{"formula": "TaNi6Ga", "sg": "P4/mmm, no. 123", "xc": "HISS", "density of electronic states g(E) within roughly 0.2 eV on either side of the Fermi level [states/eV per atom]": 0.127}
{"formula": "Ru2Co2Ni", "sg": "P2/m", "case": "-1% biaxial strain in the (001) plane", "xc": "PBEsol", "density of electronic states g(E) within roughly 0.2 eV on either side of the Fermi level [states/eV per atom]": 1.256, "spin polarization ratio near the Fermi energy [%]": -25.93, "maximum atom-resolved spin moment [μB]": 1.743, "E_strain [meV atom⁻¹]": 4.332, "mean in-plane stress σ∥ (positive = tensile) [GPa]": -6.097}
{"formula": "D022 NbPd3", "sg": "I4/mmm", "case": "+5.4% shear strain between [110] and [001]", "xc": "HSE06", "density of electronic states g(E) within roughly 0.2 eV on either side of the Fermi level [states/eV per atom]": 0.336, "mean magnitude of the group velocity on the Fermi surface [10⁵ m/s]": 5.925, "E_strain [meV atom⁻¹]": 16.01, "shear stress [GPa]": 6.285}
{"formula": "Ni2GaGe", "sg": "P6_3/mmc, no. 194", "xc": "SCAN", "density of electronic states g(E) within roughly 0.2 eV on either side of the Fermi level [states/eV per atom]": 0.303}
{"formula": "Ga2NAs", "sg": "R3m, no. 160", "case": "at 6 GPa", "xc": "PBEsol", "density of electronic states g(E) within roughly 0.2 eV on either side of the Fermi level [states/eV per atom]": 0.140, "mean ρ0 × λ over crystal directions [10⁻¹⁶ Ω m²]": 41.33, "ρλ figure of merit for basal-plane transport [10⁻¹⁶ Ω m²]": 33.50}
{"formula": "IrIn2", "sg": "P4/mmm", "xc": "r²SCAN", "density of electronic states g(E) within roughly 0.2 eV on either side of the Fermi level [states/eV per atom]": 0.268, "mean magnitude of the group velocity on the Fermi surface [10⁵ m/s]": 8.613, "direction-averaged ωp [eV]": 5.163, "free-carrier plasma energy in the ab plane [eV]": 4.896, "intraband plasma frequency ωp (E ∥ c) [eV]": 5.660, "mean ρ0 × λ over crystal directions [10⁻¹⁶ Ω m²]": 16.64}
{"formula": "BaCu2InSn", "sg": "I-4m2, no. 119", "xc": "r2SCAN+SOC", "density of electronic states g(E) within roughly 0.2 eV on either side of the Fermi level [states/eV per atom]": 0.504}
{"formula": "ScZrAl4", "sg": "F-43m", "case": "on the lattice of ScZrGa4", "xc": "r²SCAN", "density of electronic states g(E) within roughly 0.2 eV on either side of the Fermi level [states/eV per atom]": 0.348, "direction-averaged ωp [eV]": 2.820, "mean ρ0 × λ over crystal directions [10⁻¹⁶ Ω m²]": 25.70}
{"formula": "Pd3Ag", "sg": "Pm-3m, no. 221", "case": "-2.25% biaxial strain in the (001) plane", "xc": "PBEsol", "density of electronic states g(E) within roughly 0.2 eV on either side of the Fermi level [states/eV per atom]": 1.019, "mean in-plane stress σ∥ (positive = tensile) [GPa]": -4.595}
{"formula": "MgTiCuZn", "sg": "F-43m, no. 216", "case": "at 10 GPa", "xc": "HSE06", "density of electronic states g(E) within roughly 0.2 eV on either side of the Fermi level [states/eV per atom]": 0.392, "mean magnitude of the group velocity on the Fermi surface [10⁵ m/s]": 5.741}
{"formula": "CaLaPdCu", "sg": "Amm2, no. 38", "xc": "r²SCAN", "density of electronic states g(E) within roughly 0.2 eV on either side of the Fermi level [states/eV per atom]": 0.671, "mean magnitude of the group velocity on the Fermi surface [10⁵ m/s]": 3.997}
{"formula": "Ir2NiAu2", "sg": "R-3m, no. 166", "xc": "PBEsol+SOC", "density of electronic states g(E) within roughly 0.2 eV on either side of the Fermi level [states/eV per atom]": 1.065, "maximum atom-resolved spin moment [μB]": 0.148, "max. abs. orbital moment on a single atom [μB]": 0.023}
{"formula": "Na2MoBr6", "sg": "R-3, no. 148", "xc": "PBEsol+SOC", "density of electronic states g(E) within roughly 0.2 eV on either side of the Fermi level [states/eV per atom]": 0.598, "maximum atom-resolved spin moment [μB]": 1.686, "max. abs. orbital moment on a single atom [μB]": 0.151}
{"formula": "LaZn2Al2", "sg": "I4/mmm, no. 139", "xc": "HSE06", "density of electronic states g(E) within roughly 0.2 eV on either side of the Fermi level [states/eV per atom]": 0.245}
{"formula": "AgNi2Cu3", "sg": "P6/mmm, no. 191", "xc": "PBEsol", "density of electronic states g(E) within roughly 0.2 eV on either side of the Fermi level [states/eV per atom]": 0.656, "modulus of rigidity (Hill average) [GPa]": 66.89, "VRH Young's modulus [GPa]": 175.4, "c11 [GPa]": 253.2, "c12 [GPa]": 116.2, "c13 [GPa]": 90.61}
{"formula": "HfVInC", "sg": "P-3m1, no. 164", "xc": "MS-PBEl", "density of electronic states g(E) within roughly 0.2 eV on either side of the Fermi level [states/eV per atom]": 0.538}
{"formula": "WSe4", "sg": "P4/mcc, no. 124", "xc": "SG4", "remark": "doubtful", "density of electronic states g(E) within roughly 0.2 eV on either side of the Fermi level [states/eV per atom]": 0.486}
{"formula": "9R copper", "lab value": "Cu (Fm-3m): plasma energy = 9.3 eV (optical constants)", "xc": "r²SCAN", "density of electronic states g(E) within roughly 0.2 eV on either side of the Fermi level [states/eV per atom]": 0.289, "mean magnitude of the group velocity on the Fermi surface [10⁵ m/s]": 10.64, "direction-averaged ωp [eV]": 8.879, "free-carrier plasma energy in the ab plane [eV]": 8.836, "intraband plasma frequency ωp (E ∥ c) [eV]": 8.963, "mean ρ0 × λ over crystal directions [10⁻¹⁶ Ω m²]": 6.854}
{"formula": "hexagonal yttrium disilicide", "case": "+3.6% uniaxial strain along [1-100]", "xc": "PBEsol", "density of electronic states g(E) within roughly 0.2 eV on either side of the Fermi level [states/eV per atom]": 0.487, "mean magnitude of the group velocity on the Fermi surface [10⁵ m/s]": 7.155, "longitudinal stress in uniaxial tension (+) or compression (−) [GPa]": -1.171}
{"formula": "CoWF6", "sg": "R-3", "case": "on the lattice of MnWF6", "xc": "LDA", "density of electronic states g(E) within roughly 0.2 eV on either side of the Fermi level [states/eV per atom]": 0.750, "spin polarization ratio near the Fermi energy [%]": -100, "maximum atom-resolved spin moment [μB]": 2.338}
{"formula": "Ag2In2Sb", "sg": "P-3m1, no. 164", "xc": "BEEF-vdW", "remark": "doubtful: it relaxed to a cell whose proportions differ from the given one's by over 8%", "density of electronic states g(E) within roughly 0.2 eV on either side of the Fermi level [states/eV per atom]": 0.516}
{"formula": "MgScZr2N", "sg": "P4/mmm, no. 123", "xc": "LDA", "density of electronic states g(E) within roughly 0.2 eV on either side of the Fermi level [states/eV per atom]": 0.479}
{"formula": "VPdGe", "sg": "P-62m, no. 189", "xc": "HSE06", "remark": "not the ground state", "density of electronic states g(E) within roughly 0.2 eV on either side of the Fermi level [states/eV per atom]": 0.457, "spin polarization ratio near the Fermi energy [%]": 35.66, "maximum atom-resolved spin moment [μB]": 2.289}
{"formula": "Rh3CoGa2", "sg": "P2/m", "xc": "HSE06", "density of electronic states g(E) within roughly 0.2 eV on either side of the Fermi level [states/eV per atom]": 0.164, "spin polarization ratio near the Fermi energy [%]": -24.50, "maximum atom-resolved spin moment [μB]": 2.508}
{"formula": "In3NAsSb", "sg": "P3m1", "case": "+1% uniaxial strain along [1-100], other dimensions held", "xc": "optB86b-vdW", "density of electronic states g(E) within roughly 0.2 eV on either side of the Fermi level [states/eV per atom]": 0.178}
{"formula": "ScHfSnN", "sg": "P-3m1", "xc": "r2SCAN+SOC", "density of electronic states g(E) within roughly 0.2 eV on either side of the Fermi level [states/eV per atom]": 0.316}
{"formula": "Sn2MoS2Se4", "sg": "P-3m1, no. 164", "xc": "LDA", "density of electronic states g(E) within roughly 0.2 eV on either side of the Fermi level [states/eV per atom]": 0.557, "spin polarization ratio near the Fermi energy [%]": -7.06, "maximum atom-resolved spin moment [μB]": 0.288}
{"formula": "NbAu", "sg": "Cmme, no. 67", "xc": "mBEEF", "density of electronic states g(E) within roughly 0.2 eV on either side of the Fermi level [states/eV per atom]": 0.603, "mean magnitude of the group velocity on the Fermi surface [10⁵ m/s]": 5.401}
{"formula": "B2 PdCu", "sg": "Pm-3m, no. 221", "case": "at 4 GPa", "xc": "r²SCAN", "density of electronic states g(E) within roughly 0.2 eV on either side of the Fermi level [states/eV per atom]": 0.807, "mean magnitude of the group velocity on the Fermi surface [10⁵ m/s]": 3.503}
{"formula": "Ir2CuAl", "sg": "P4/mmm, no. 123", "xc": "LAK", "density of electronic states g(E) within roughly 0.2 eV on either side of the Fermi level [states/eV per atom]": 0.920, "mean magnitude of the group velocity on the Fermi surface [10⁵ m/s]": 3.133}
{"formula": "Ta2W4Mo", "sg": "R-3m, no. 166", "xc": "PBEsol", "density of electronic states g(E) within roughly 0.2 eV on either side of the Fermi level [states/eV per atom]": 0.395}
{"formula": "SnTi3CGe3", "sg": "P3m1", "xc": "AM05", "density of electronic states g(E) within roughly 0.2 eV on either side of the Fermi level [states/eV per atom]": 0.734}